- pair of neutral S and Au atoms in vacuum, lowest electronic state found, head-on collision, by centre-of-mass energy: scalar-relativistic Hartree-Fock (remark: not checked against measurements) minimum approach distance at an energy of 1 eV 1.857 Å, minimum approach distance at an energy of 3 eV 1.754 Å, minimum approach distance at an energy of 10 eV 1.556 Å, minimum approach distance at an energy of 30 eV 1.331 Å, minimum approach distance at an energy of 100 eV 1.066 Å, minimum approach distance at an energy of 300 eV 0.838 Å
- pair of neutral Mn and Te atoms in vacuum, lowest electronic state found, head-on collision, by centre-of-mass energy: scalar-relativistic PBE0 (remark: not checked against measurements) minimum approach distance at an energy of 1 eV 1.900 Å, minimum approach distance at an energy of 3 eV 1.812 Å, minimum approach distance at an energy of 10 eV 1.634 Å, minimum approach distance at an energy of 30 eV 1.404 Å, minimum approach distance at an energy of 100 eV 1.119 Å, minimum approach distance at an energy of 300 eV 0.864 Å
- pair of neutral Na and Rh atoms in vacuum, lowest electronic state found, head-on collision, by centre-of-mass energy: scalar-relativistic PBE0 (remark: not checked against measurements) minimum approach distance at an energy of 1 eV 1.923 Å, minimum approach distance at an energy of 3 eV 1.732 Å, minimum approach distance at an energy of 10 eV 1.459 Å, minimum approach distance at an energy of 30 eV 1.215 Å, minimum approach distance at an energy of 100 eV 0.953 Å, minimum approach distance at an energy of 300 eV 0.713 Å
- an isolated pair of neutral Ne and Cd atoms, lowest electronic state found, head-on collision, by centre-of-mass energy: scalar-relativistic LDA (remark: not checked against measurements) minimum approach distance at an energy of 1000 eV 0.4914 Å, minimum approach distance at an energy of 3000 eV 0.3227 Å